Calculations on Ca4Si2Se7S (Pm) with optB86b-vdW yield a calculated band-gap energy of 2.4 eV.
With r²SCAN, we obtain for Al3BNP3 (Cm) a calculated minimum direct energy gap of 0.555 eV.